Computed values

Task: estimate the DFT (r2SCAN) result for an O atom (bonded to 3 In and 1 Ga; to 2 In and 1 Zn without the defect; 3.95 Å from the defect) at interstitial H (charge -1; as a hydroxyl; nearest metals In at 2.6 Å, In at 2.7 Å, In at 3.0 Å, In at 3.0 Å and In at 3.1 Å) in amorphous mixed oxide of indium, gallium and zinc in the atomic proportions 3:1:2 (remark: such values missed their lab check; a learned potential made the glass; the structure isn't a minimum in HSE06; it may ionize in a larger cell; metals trap two of the electrons, and in HSE06 such forms are almost never as stable as charge +1; includes a lasting rearrangement of the glass).
Answer: ¹⁷O quadrupolar coupling constant C_Q -3.00 MHz and EFG tensor asymmetry 0.87

Task: estimate the rev-vdW-DF2 result for loss of one I atom from adsorbed SiI3 to the surface, forming SiI2* and I*, on Si-terminated TiSi2 (C54) (111) (remark: this method missed its lab check).
Answer: activation energy (E_a) relative to the adsorbed reactant state 0.08 eV

Task: estimate the PBEsol + non-self-consistent spin-orbit coupling on rescaled r2SCAN geometries result for a free-standing (110) nanofilm (thickness 1.09 nm) of iridium in Fm-3m, No. 225 (slab of 8 atomic layers, ordered Cl adlayer (9.5 atoms/nm²) on the top surface, 300 K, transport along [001]) (remark: not checked against measurements; functionals differ widely on its moments; the adsorbed atoms are so close that they probably repel and overlap; for the clean film: a lower magnetic state may have been missed).
Answer: fraction of the adsorbate-free film's ballistic conductance along the same lattice direction 0.933

Q: What does rev-vdW-DF2 give for pseudomorphic Rh on Pd(110) (remark: the same calculation in r2SCAN+rVV10 missed its lab check on wetting)?
A: The layer 1 addition energy per atom, relative to the equilibrium bulk metal (negative: wets) is 0.64 eV, the formation energy per atom of monolayer 2 relative to the unstrained bulk metal is 0.02 eV, the formation energy per atom of monolayer 3 relative to the unstrained bulk metal is 0.04 eV, the energy per unit area to cover the bare substrate with one monolayer taken from the bulk metal is 0.95 J/m^2, the −E_ads per atom for the first monolayer, relative to free atoms (positive = bound) is 5.47 eV and the energy change per atom on swapping the first monolayer with the substrate's outermost layer is -0.33 eV.

Task: estimate the transition-state theory on r2SCAN+rVV10 result for the reaction O-H* + TiCl4 → O-TiCl3* + HCl on a-Al2O3 (7.2 OH/nm²) (1.11 nm² supercell, gas pressure 10 Pa) (remark: this method missed its lab check on sticking probabilities; one patch of a glass that a learned potential made; other bonds change too; the slab has a lower form; with estimated vibrations).
Answer: activation energy of the reaction from the adsorbed state, from the local Arrhenius slope at 250 °C 0.47 eV, log10 A (s⁻¹), reaction from the adsorbed state, 250 °C 12.1, common logarithm of the forward reaction rate coefficient (per second, from the adsorbed state) at 250 °C 7.5, log10 of the reverse rate constant in s⁻¹ at 250 °C 9.9 and log10 of the reaction probability at 250 °C 0.0

Task: estimate the DFT (r2SCAN) result for an O atom (bonded to 1 In and 2 Ga at 1.83 to 2.12 Å) in amorphous mixed oxide of indium, gallium and zinc in the atomic proportions 2:1:1 (undefected host, quenched structure no. 2) (remark: such values missed their lab check; a learned potential made the glass).
Answer: ¹⁷O quadrupolar coupling constant C_Q 3.87 MHz and EFG tensor asymmetry 0.64

Q: What does HSE06-D3(BJ)//r2SCAN+rVV10 give for the reaction N-H* + MoCl5 → N-MoCl4* + HCl at a full inhibitor layer of 1,2-ethanedithiol (bound by ethanedithiol + NH2* → C2H5S2* + NH3; 3.4 per nm²), less one molecule per cell, on amorphous Si3N4 with 4.3 NH2 and 4.3 NH per nm² (1.16 nm² cell) (remark: not checked against measurements; an unconfirmed saddle; its edge-sharing tetrahedra may be unusually reactive; one patch of a glass that a learned potential made; the reference layer relaxed to a lower form; the slab has a lower form)?
A: The transition-state level, with the zero of energy at the separated reactants is -0.12 eV, the E_TS − E_IS, with the adsorbed state as initial state (IS) is 1.31 eV and the transition-state energy difference between the inhibited and uninhibited surfaces (inhibited − uninhibited, each at its best site) is 1.15 eV.

Task: estimate the ωB97X-D3(BJ) result for the transition state of the gas-phase reaction Si(CH3)2(N(CH3)2)2 + Si(O)(OSiH3)3 → Si(CH2)(CH3)(N(CH3)2)2 + Si(OH)(OSiH3)3 (doublet path; second reactant: a molecular model of a non-bridging oxygen, which is an Si-O radical; surface modeled: silica).
Answer: magnitude of the imaginary wavenumber 264 1/cm, Hirshfeld charge of the first reactant fragment 0.14 e and summed atomic spin populations Σρ_spin of the reactant 1 fragment 0.27

Task: estimate the LAK ΔSCF on r2SCAN geometries result for an N atom (bonded to 6 Ti at 2.10 to 2.18 Å; 3.6 Å into the electrode from the electrode's outer plane) in a stack of monoclinic HfO2(001) between TiN(111) electrodes (remark: atoms' shifts narrowly missed their lab check; one small model of the interface).
Answer: N 1s core-level binding energy referenced to E_F and calibrated against one experimental peak 397.00 eV and N 1s binding energy shift relative to the average peak position in the electrode interior 0.00 eV

Q: What does PBE0-D3(BJ)//ωB97X-D3(BJ) give for the gas-phase dissociative ionization e⁻ + ZnEt2(NH3) → ZnEt2⁺ + NH3 + 2 e⁻ (remark: not checked against measurements)?
A: The thermochemical threshold E_th(0 K) is 8.23 eV.

Task: estimate the PBEsol on r2SCAN geometries result for an extra Al atom in amorphous Zr2Al2O7 (Fermi level at mid-gap) (remark: not checked against measurements; a learned potential made the glass).
Answer: equilibrium charge state 3 e

Q: What does rev-vdW-DF2//r2SCAN+rVV10 give for the reaction Ru(PhEt)(Et-chd·H)* + H2 → RuH(PhEt)(Et-chd·H)* + H* (with that H on an atom that held the fragment) on methylated amorphous SiO2 (a model of SiOCH), with 2.8 Si-CH3 and 1.4 OH per nm², carrying the product of O-H* + Ru(PhEt)(Et-chd) → O-Ru(PhEt)(Et-chd·H)* (surface cell area 1.45 nm²) (remark: not checked against measurements; a lower path may exist; one patch of a glass that a learned potential made; the slab may have a lower form)?
A: The E_TS − E_IS, with the adsorbed state as initial state (IS) is 1.15 eV and the transition-state level, with the zero of energy at the separated reactants is 1.08 eV.

Task: estimate the HSE06 on r2SCAN+rVV10 geometries result for polar orthorhombic (Pca21) Hf0.5Zr0.5O2 with Sc on 6.25% of the cation sites and compensating vacancies on 1.56% of the O sites (lattice-matched to the polar phase's (001) plane under -2% biaxial strain, own minimum-energy orientation, cation disorder from a single Hf15Zr15Sc2O63 SQS) (remark: not checked against measurements).
Answer: calculated band-gap energy (counting any defect levels) 5.06 eV

Q: What does PBE0-D3(BJ)//ωB97X-D3(BJ) give for the initial complex of CuI with Si2H6 on the gas-phase ligand-exchange pathway to CuH + SiH3SiH2I (spin multiplicity 1) (remark: not checked against measurements)?
A: The relative enthalpy at 298 K (vs. separated reactants) is -99.9 kJ mol⁻¹.

Q: What does r2SCAN+rVV10 give for EtOH adsorbed on fluorinated β-Ga2O3(010), with 2.9 terminal F and 8.7 bridging F per nm² (coverage 0.73 per nm², intact) (remark: the surface is metastable, as it has a lower form)?
A: The shortest O(adsorbate)-Ga(surface) bond length is 1.95 Å, the closest H···F hydrogen-bonding contact, adsorbate O-H as donor is 1.55 Å, the largest adsorption-induced change in C-O bond length is 0.037 Å, the largest adsorption-induced change in O-H bond length is 0.036 Å and the largest adsorption-induced change in C-H bond length is -0.012 Å.

Task: estimate the r2SCAN-D4//ωB97X-D3(BJ) result for the gas-phase dissociative electron attachment e⁻ + RuMe2 → RuMe⁻ + CH3 (remark: not checked against measurements).
Answer: thermochemical threshold E_th(0 K) 1.53 eV

Q: What does LDA on r2SCAN+rVV10 geometries give for a free-standing (010) film of 5 cation layers cut from monoclinic (P21/c) ZrO2 (bare) (remark: not checked against measurements; it may have no barrier to the lower form; only metastable)?
A: The specific surface energy (mean of both faces) is 1.91 J/m^2, the relative energy ΔE referenced to monoclinic P21/c bulk is 639.1 meV per cation and the unsigned vacuum potential jump ΔV_vac between opposite faces is 0.14 eV.

Q: What does DFT (LDA) give for polar orthorhombic (Pca21) ZrO2 with Gd on 3.12% of the cation sites and Ta on 3.12% of the cation sites (fully relaxed (zero stress), one Zr30GdTaO64 SQS realization, single ferroelectric domain, Voigt axes 1 ∥ long lattice vector and 3 ∥ P counted from fluorite) (remark: not checked against measurements)?
A: The elastic constant C44 is 86 GPa, the elastic constant C55 is 92 GPa and the elastic constant C66 is 129 GPa.

Q: What does ωB97M-V//ωB97X-D3(BJ) give for the gas-phase dissociative ionization e⁻ + ZrCpBr → ZrBr + Cp⁺ + 2 e⁻ (remark: not checked against measurements; a ground state's spin is unsure)?
A: The thermochemical threshold E_th(0 K) is 13.33 eV.

Task: estimate the optB88-vdW//rev-vdW-DF2 result for the reaction RuO3* → RuO2* + O* on Ru(0001) precovered with 3.9 C per nm² (1.02 nm² cell) (remark: the same calculation in rev-vdW-DF2 missed its lab check on clean surfaces' barriers; the layer rearranges into a higher form than its reference, and a lower one may exist; the search may have missed a lower arrangement of the layer).
Answer: E_a of the reverse step, with the products adsorbed apart as the reference 0.78 eV

Task: estimate the HSE06 + Boltzmann transport with a constant mean free path result for LaRhSi3 in I4mm (r2SCAN structure) (remark: the same calculation in r2SCAN missed its lab check).
Answer: apparent Hall density at T = 295 K based on the magnitude of the average R_H 6.83 ×10²² cm⁻³ and μ_H/λ at 295 K (mean free path λ in nm) 0.521 cm²/Vs

Task: estimate the hybrid DFT (HSE06) result for a W–vacancy defect pair (W(Hf)–V(Hf)) in hafnium zirconate in Pc, No. 7 (ordered alloy, lowest-energy configuration for each charge state) (remark: not checked against measurements).
Answer: charge-state -2 relaxation volume, Fermi level pinned to the valence band edge 4.0 Å^3, Ω_rel for q = -2 with E_F at the conduction-band minimum 0.5 Å^3, dE_f/dε_∥ ((001) biaxial strain, tension positive, charge state -2, E_F = E_VBM) -41 meV/% and formation energy strain slope, uniaxial tension ∥ [100], q = -2, E_F − E_VBM = 0 10 meV/%

Q: What does scalar-relativistic r2SCAN give for an isolated neutral Li–Ru atom pair (minimum-energy electronic state among those found)?
A: The highest occupied molecular orbital (HOMO) energy at r = 0.1 Å is -4.58 eV, the highest occupied molecular orbital (HOMO) energy at r = 0.125 Å is -4.66 eV, the highest occupied molecular orbital (HOMO) energy at r = 0.15 Å is -4.74 eV, the highest occupied molecular orbital (HOMO) energy at r = 0.2 Å is -4.82 eV, the highest occupied molecular orbital (HOMO) energy at r = 0.25 Å is -4.88 eV and the highest occupied molecular orbital (HOMO) energy at r = 0.3 Å is -4.76 eV.

Task: estimate the DFT (r2SCAN) result for the bound H–vacancy pair, with the vacancy on the V site, in vanadium disilicide in P6222, No. 180 (H coordinated by 1 V and 2 Si).
Answer: partial charge on hydrogen from Bader analysis -0.56 e and volume of the H atom's Bader basin 4.9 Å^3

Task: estimate the PBE0-D3(BJ)//ωB97X-D3(BJ) result for CHF2OCH3(g) dissociating to CHF2(g) and OCH3(g) (parent molecule: difluoromethyl methyl ether) (remark: not checked against measurements).
Answer: BDE at 0 K 4.07 eV

Task: estimate the PBE0-D3(BJ)//ωB97X-D3(BJ) result for the gas-phase dissociative ionization e⁻ + Fe(CO)2(NO)2 → Fe(CO)(NO)2 + CO⁺ + 2 e⁻ (remark: not checked against measurements).
Answer: thermochemical threshold E_th(0 K) 15.10 eV

Task: estimate the RPBE//r2SCAN+rVV10 result for the reaction HCl(g) → HCl(surface, split or whole) on initially clean amorphous HfO2 after adsorption of 2.5 HCl/nm² (1.20 nm² supercell) (remark: not checked against measurements; a rebuilt layer, which a real surface needn't reach; one patch of a glass that a learned potential made).
Answer: avg. reaction energy, zero to current coverage -1.15 eV and interval-averaged reaction energy (coverage from 0.8/nm² to the current coverage) -0.81 eV

Task: estimate the B2GP-PLYP-D3(BJ)//ωB97X-D3(BJ) result for the gas-phase dissociative electron attachment e⁻ + SnMe(CF3) → Sn(CF3) + CH3⁻ (remark: not checked against measurements).
Answer: thermochemical threshold E_th(0 K) 2.42 eV

Task: estimate the PBE0-D3(BJ)//ωB97X-D3(BJ) result for gaseous Ir(CO) (name: carbonyliridium) (remark: not checked against measurements).
Answer: vertical ionization energy 8.62 eV and adiabatic ionization potential 8.57 eV

Q: What does r2SCAN+rVV10 on r2SCAN geometries give for an extra Mo atom in organosilicate glass (SiCOH) with one methyl group to three Si (charge state +1, E_F at midgap, averaged over the lowest-energy site of each cell) (remark: not checked against measurements; the glass is a bond-switching model)?
A: The formation energy with μ_Mo = E(bulk Mo) is 4.43 eV and the solution energy relative to an isolated Mo atom is -1.55 eV.

Task: estimate the LAK on r2SCAN geometries result for a Zn atom (bonded to 4 O; 3.08 Å from the defect) at an O vacancy holding one H (charge -1; as H on metal; the missing O was bonded to 1 In, 1 Ga and 2 Zn; nearest metals Zn at 1.7 Å, Ga at 2.0 Å, Zn at 2.3 Å, In at 2.5 Å and Zn at 3.2 Å) in InGaZnO4 in a low-density amorphous state at 4.75 g/cm³ (remark: such values missed their lab check; a learned potential made the glass; it may ionize in a larger cell; metals trap two of the electrons, and in HSE06 such forms are almost never as stable as charge +1; the sign means little, as η is near 1).
Answer: C_Q (e²qQ/h) of ⁶⁷Zn 24.7 MHz

Task: estimate the harmonic transition-state theory on RPBE//rev-vdW-DF2 result for Al–I bond cleavage in Al(CH3CH(CH2)CH3)2I* to give Al(CH3CH(CH2)CH3)2* and I* on the Al-terminated (110) surface of Al3Ta (remark: a lower path, on which other bonds change too, may exist).
Answer: base-10 logarithm of the forward reaction rate constant in s⁻¹ at 200 °C 6.7, base-10 logarithm of the forward reaction rate constant in s⁻¹ at 300 °C 7.8, base-10 logarithm of the forward reaction rate constant in s⁻¹ at 400 °C 8.6, log10 of the reverse rate constant in s⁻¹ at 300 °C, per site at unit coverages 7.1 and log10 of the reactive sticking probability at 300 °C -9.8